{"formula": "rhombohedral B4PAs2Sb", "sg": "R3m", "xc": "hybrid DFT (HSE06)", "remark": "doubtful: it includes the strain energy of another functional's geometry", "formation enthalpy [eV per atom]": -0.02}
{"formula": "La3CoSn", "sg": "Pm-3m", "case": "Ir substituting for Co, 1 in 8", "xc": "DFT (r2SCAN)", "remark": "doubtful: it includes the strain energy of another functional's geometry", "ΔE_sub [eV]": -1.00}
{"formula": "triclinic barium cadmium pyrophosphate", "sg": "P-1", "case": "neutral P-on-Cd antisite, cell size N_atoms = 44", "xc": "OFR2", "total spin magnetic moment of the cell [Bohr magnetons]": 1, "max. atomic spin moment ms [Bohr magnetons]": 0.404}
{"formula": "La6GeP2Te3", "sg": "P-1", "case": "neutral Te vacancy (site 1 of 2), 36-atom cell", "xc": "SG4", "mean density of states in a window of roughly ±0.4 eV centred on EF [states/eV per atom]": 0.480}